Computed values

[LDA] Y4CuZn2Ga(11-20) (R-3m, no. 166), thickness t = 4.9 Å: density of states within about 0.2 eV of the Fermi level = 1.250 states/eV per atom
[optPBE-vdW] TiCoGe2(100) (P4/nmm, no. 129), thickness t = 5.5 Å: theoretical band gap = 0.0 eV
[PET-MAD-S 1.6 (machine-learned potential)] Mg6Pt2Ag(10-10) (P-3m1, no. 164), thickness t = 4.0 Å: surface energy = 1.0 J/m2
[HSE] Zr4SnPN2 (P-6m2), (11-20) surface, 6.7 Å film (remark: doubtful: it includes the strain energy of another functional's geometry): surface energy = 1.8 J/m2
[LDA] Sc2SbTe (P4/mmm): density of states within about 0.2 eV of the Fermi level = 0.518 states/eV per atom, mean Fermi velocity = 5.176 10⁵ m/s
[EV93] La3AuS6(110) (P-1, no. 2), thickness t = 14.2 Å (remark: doubtful: the cells may differ in a second way, such as a distortion that only some of them made, so their differences needn't come from the stated change): ionization energy = 5.2 eV
[r²SCAN] ZrTaCo3Ni (R3m, no. 160): spin polarisation near the Fermi level = -4.76 %, largest spin moment on one atom = 1.457 μB
[HSE] ZrTa5Mo6 (C2/m): density of states within about 0.4 eV of the Fermi level = 0.802 states/eV per atom
[PBEsol+U] Cs2UO4(100) (I4/mmm, no. 139), thickness t = 8.7 Å: ionization energy = 3.7 eV
[GGA-PBEsol] Ca2MgRh2 (P4/mbm, no. 127): lowest optical phonon at the zone centre (negative if imaginary) = 68.25 cm⁻¹
[GGA-PBEsol] ZrS2, I_S in a sheet, substituted fraction x = 1/24 (remark: doubtful): work function = 5.1 eV
[GGA-PBEsol] Cu2MnSiS4 (I-42m, no. 121): elastic Debye temperature = 347.9 K
[HSE06+D3(BJ)] ordered W0.25Mo0.75Se2 (P-6m2, no. 187), Sc_W, substituted fraction x = 1/4: theoretical gap between filled and empty levels = 0.000 eV, net spin moment of the cell = 0.999 μB, largest spin moment on one atom = 0.232 μB
[vdW-DF3-opt1] TiO2-II (Pbcn): theoretical smallest direct gap = 2.743 eV; vs experiment: TiO2 (anatase, I41/amd): smallest direct gap 3.5 eV
[GGA-PBEsol] TiCo3 (I4/mmm), (100) surface, 7.1 Å film: net magnetic moment = 0.7 μB/atom
[r²SCAN] VMo(001) (Fd-3m, no. 227), thickness t = 10.6 Å: work function = 3.6 eV
[rev-vdW-DF2] AlTe (C2/m, no. 12), freestanding sheet, 2-layer slab: cleavage energy = 0.3 J/m2
[HSE] Ti3TaNb2Ru6(10-10) (P-3m1, no. 164), thickness t = 11.4 Å (remark: doubtful: it includes the strain energy of another functional's geometry): surface energy = 2.6 J/m2
[PET-OMat-S (machine-learned potential)] SrPdZnGa2 (I-4m2): formation energy = -0.5 eV/atom
[GGA-PBEsol] SnGeSi (P-3m1), neutral Ge vacancy, 24-atom cell: density of states within about 0.4 eV of the Fermi level = 0.291 states/eV per atom
[WC] CdSn5Te5S (Cm, no. 8) (remark: doubtful: it includes the strain energy of another functional's geometry): energy of mixing from CdSn5Te6 and CdSn5S6 in the C2/m structure = 28.77 meV/atom
[r²SCAN] Ti5In6 (C2/m, no. 12), vanadium substitutional on titanium (site 2 of 3), substituted fraction x = 1/15: density of states within about 0.4 eV of the Fermi level = 0.660 states/eV per atom, spin polarisation near the Fermi level = 6.40 %, largest spin moment on one atom = 2.515 μB
[GGA-PBEsol] Sc6PtSe5 (C2/m, no. 12): lowest optical phonon at the zone centre (negative if imaginary) = 84.78 cm⁻¹
[r²SCAN+SOC] Zr3AlN (Cmcm, no. 63), Ta_Zr (14-fold site), substituted fraction x = 1/18: density of states within about 0.4 eV of the Fermi level = 0.545 states/eV per atom